First-principles data

orthorhombic BiTa3Nb8O28F4 in Cmmm, #65 by HSE06 → atomic volume 12.1 Å³ per atom
Zr2Cr4Si5 in Ibam by r2SCAN → G 109 GPa, Young's modulus 254 GPa